Computed values

- ZrTi2Pt2NiGe3 (Cm): TM calculated band gap Eg 0.68 eV
- La3Ta2N6(101) slab (I4/mmm), film 11.9 angstroms in thickness: HISS calculated band gap Eg 0.00 eV